{"compound": "Sn2PdMg2", "system": "(101)-oriented film, about 9 Å thick (on the ordered crystal's own axes), with Cd for the outermost Mg", "method": "hybrid DFT (HSE06)", "E_vac − EF [eV]": 3.9}